| compound | symmetry | case | functional | remark | log₁₀ solubility of F (F/host atomic ratio) at 100 °C | log₁₀ solubility of F (F/host atomic ratio) at 400 °C | log₁₀ solubility of F (F/host atomic ratio) at 800 °C |
|---|---|---|---|---|---|---|---|
| hexagonal Zr | P6₃/mmc | F at a vacancy trap site, equilibrated vacancies, P_HF = P_H₂ = 1 bar, provided no compound phase forms | RPBE on rescaled r²SCAN geometries | not checked against measurements | -14.3 | -9.5 | -7.2 |
| tetragonal WSi₂ | I4/mmm | point defect Fᵢ, P_F₂ = 1 bar, solid solution only, compounds not considered | PBEsol on rescaled r²SCAN geometries | not checked against measurements | -44.0 | -26.2 | -17.8 |